Simulation summary

PET-OMat-S (machine-learned potential) run on Cd6MnNi in P4/mmm finished: formation energy = 0.11 eV/atom
PET-MAD-S 1.6+D3(BJ) (machine-learned potential) run on ordered In0.5Ga0.5S0.5Te0.5 in R3m, 2D sheet, thickness 1 layer finished: formation energy = -0.51 eV/atom
PBEsol run on AlCaN3Si in P21 finished: formation energy = -1.42 eV/atom
PBEsol run on AlAu4 in P213 finished: formation energy = -0.24 eV/atom